DFT results

DFT (PBEsol) predicts that an atomically thin sheet of GaSe has a mean in-plane Young's modulus of the sheet of 71.11 N/m.